Simulation summary

* Ge(100)-(2×1):H with one H per dimer atom, etch step (*Ge)2(*GeH)GeH + NF2(g) → (*Ge)2(*GeH)Ge• + NHF2(g) (NF2• taking H), cell area 1.28 nm²: transition-state theory on HSE06-D3(BJ)//r2SCAN+rVV10 (remark: this method missed its lab check on barriers; semilocal DFT tends to lower or remove radicals' barriers) log10 of the reaction rate per free site in s⁻¹ from the gas phase at 1 Torr and 25 °C -1.9, log10 of the reaction rate per free site in s⁻¹ from the gas phase at 1 Torr and 250 °C 0.0, log10 of the reaction rate per free site in s⁻¹ from the gas phase at 1 Torr and 600 °C 1.3, log10 of the rate constant in s⁻¹ for reaction from the adsorbed state at 25 °C 6.4